Relaxed structures from a DFT study of the gas-phase ligand exchange MoF5 + SiH2I2 → MoF4I + SiH2FI

They can include metastable forms and fragments. Learned potentials proposed many of the starting structures.

The reactants' complex (5 F, 2 H, 2 I, 1 Mo and 1 Si atoms, doublet), relaxed in ωB97X-D3(BJ):
11
pbc="F F F"
Mo -1.367 -0.677 -0.698
F -1.937 0.987 -1.151
F -1.042 -0.058 1.067
F -2.947 -1.438 -0.182
F -0.226 -2.058 -0.373
F -1.594 -1.258 -2.457
I 1.174 0.559 -1.403
Si 1.668 0.86 0.992
H 1.572 -0.465 1.619
H 0.763 1.896 1.504
I 3.937 1.651 1.083
